According to DFT-LDA, Ag₂SiS₃ (Cmc2₁, orthorhombic) has a lowest optical phonon frequency at Γ (imaginary shown as negative) of 32.22 1/cm.